At the DFT (PBEsol) level, a Ti4Ag9C3(0001) slab in R-3m shows a surface energy of 0.97 J/m2. According to r2SCAN meta-GGA, a SrFe4O7(10-12) slab in P-31c has a surface energy of 1.12 J/m2. According to r2SCAN meta-GGA, Be2GeB2O7 in Imm2 has a theoretical band gap of 3.25 eV. At the r2SCAN+rVV10 level, K2CdSiO4 in Pca21 shows a magnetic moment of 0.00 μB/atom. At the r2SCAN+rVV10 level, Zr3Ag in P63/mmc shows a formation energy of 0.10 eV/atom. According to r2SCAN meta-GGA, YRh2Si2 in I4/mmm has a density of 7.17 g/cm³, an energy above competing phases of -101 meV/atom, a cohesive energy of 6.06 eV/atom and a states at Fermi level of 0.44 per eV per atom. At the r2SCAN meta-GGA level, Be3Sn2P4Se in P222 shows a formation energy of -0.41 eV/atom. According to r2SCAN+rVV10, MoO2F in P4/mmm has a largest atomic moment of 0.47 μB, a magnetisation of 0.00 T, a size of the spin polarisation at Fermi level of 0.00 % and a lead of parallel spins over the best other order of -12 meV per magnetic atom. According to r2SCAN meta-GGA, Mg2BeN2 in I4/mmm has a shear modulus of 35 GPa and a Young's modulus of 94 GPa. According to r2SCAN meta-GGA, Pb4Bi2Te in R-3m has a transmittance of daylight through a film 10 nm thick of 12 %, a plasmonic quality −ε1/ε2 at 350 nm of 2.54, a reflectance at 350 nm of 80 % and a contrast of the reflectance between polarisations at 350 nm of 3 points. According to r2SCAN meta-GGA, TbBeGe in P63/mmc has a phonon-limited resistivity at 300 K along the best direction in r2SCAN of 18.96 μΩ cm, a ratio of the highest to the lowest resistivity by direction in r2SCAN of 1.27, a phonon-limited resistivity at 77 K by Ziman's formula in r2SCAN of 2.53 μΩ cm, a rise of the phonon-limited resistivity with temperature at 300 K of 0.395 % per K, a Drude lifetime of the electrons at 300 K in r2SCAN of 11.8 fs and a plasma energy in r2SCAN of 4.50 eV. At the r2SCAN meta-GGA level, LaTa2O6 in Pnma shows a density of 8.37 g/cm³, an energy above competing phases of 37 meV/atom, a cohesive energy of 7.36 eV/atom and a states at Fermi level of 0.28 per eV per atom. At the r2SCAN meta-GGA level, a Li3Ag2F4(01-14) slab in P-3m1 shows a work function of 4.81 eV. At the HSE06 hybrid DFT level, Te2Se in P2/c shows a theoretical band gap of 1.23 eV. According to r2SCAN meta-GGA, MnP-type PtGe has a spin polarisation of the current, negative for the minority spin of 0.00 %, a lowest plasma frequency of any direction of 4.29 eV, a highest plasma frequency of any direction of 4.94 eV, a resistivity times mean free path of 18.4 10⁻¹⁶ Ω m², a resistivity times mean free path, along the best axis of 16.3 10⁻¹⁶ Ω m² and a resistivity times mean free path, along the worst axis of 20.7 10⁻¹⁶ Ω m². According to r2SCAN meta-GGA, Ti2Nb5B in Cmcm has a density of 7.38 g/cm³, an energy above competing phases of 59 meV/atom, a cohesive energy of 6.13 eV/atom and a states at Fermi level of 1.34 per eV per atom. According to r2SCAN meta-GGA, TlAlGeSiO6 in I41/a (temperature: 300) has a lattice thermal conductivity in its best direction at 300 K by the Boltzmann equation in r2SCAN of 1.04 W/(m K), a mean lattice thermal conductivity with one isotope of each element at 300 K by the Boltzmann equation in r2SCAN of 0.99 W/(m K), a share of the heat-carrying phonons' scattering that is by four-phonon collisions at 300 K by the Boltzmann equation in r2SCAN of 23.8 %, a free path beyond which half of the heat is carried at 300 K by the Boltzmann equation in r2SCAN of 1.0 nm, a lattice thermal conductivity along a at 300 K by the Boltzmann equation in r2SCAN of 0.96 W/(m K) and a lattice thermal conductivity along b at 300 K by the Boltzmann equation in r2SCAN of 0.96 W/(m K). As measured, SnO2 (P42/mnm) has a cohesive energy of 1381.1 kJ/mol (atomisation enthalpy at 298 K). As measured, SnO2 (phase not stated) has a density of 6950 kg/m³ (tetragonal). According to r2SCAN+rVV10, SnO2 in I4/m has a density of 5.58 g/cm³, an energy above competing phases of 132 meV/atom and a cohesive energy of 4.88 eV/atom. According to r2SCAN meta-GGA, the (102) surface of HgGa2SiAs4 in I-4 has a surface energy of 0.57 J/m2. According to HSE06 hybrid DFT, KYF4 in P4/mmm (temperature: 300) has a lattice thermal conductivity in its best direction at 300 K by the Boltzmann equation in HSE06 of 5.39 W/(m K), a mean lattice thermal conductivity with one isotope of each element at 300 K by the Boltzmann equation in HSE06 of 4.44 W/(m K), a share of the heat-carrying phonons' scattering that is by four-phonon collisions at 300 K by the Boltzmann equation in HSE06 of 9.0 %, a free path beyond which half of the heat is carried at 300 K by the Boltzmann equation in HSE06 of 9.6 nm, a lattice thermal conductivity along a at 300 K by the Boltzmann equation in HSE06 of 5.39 W/(m K) and a lattice thermal conductivity along b at 300 K by the Boltzmann equation in HSE06 of 5.39 W/(m K). According to r2SCAN meta-GGA, HfMnCo2 in Fm-3m has a volume of 13.7 Å³/atom. At the r2SCAN meta-GGA level, ZnSi2PN5 in P21 shows a theoretical band gap of 3.98 eV. According to r2SCAN meta-GGA, a BaPtSi3(110) slab in I4mm has a work function of 3.42 eV. According to r2SCAN meta-GGA, Mn4B4H in Pmm2 has a formation energy of -0.30 eV/atom. According to HSE06 hybrid DFT, ZnGa2GeP4 in I-42m has a theoretical band gap of 2.09 eV. According to r2SCAN+rVV10, MgIn3SnP5 in P21 has a shear modulus of 31 GPa and a Young's modulus of 81 GPa. According to HSE06 hybrid DFT, ZnIn2As2I2 in Pmn21 has a theoretical least direct gap of 0.90 eV. At the HSE06 hybrid DFT level, In6MoO12 in R3 shows a theoretical band gap of 3.23 eV. According to r2SCAN+U, Cs2NiGaO4 in I-4 has a volume of 17.7 Å³/atom. At the r2SCAN+U level, Cu3TiTa3O11 in Cc shows a volume of 11.5 Å³/atom. At the r2SCAN+rVV10 level, ThB2C in Pmma shows a density of 8.92 g/cm³, an energy above competing phases of 11 meV/atom, a cohesive energy of 7.23 eV/atom and a states at Fermi level of 0.18 per eV per atom. According to r2SCAN+rVV10, a Cd2GaAsS2(11-20) slab in P3m1 has a surface energy of 0.63 J/m2.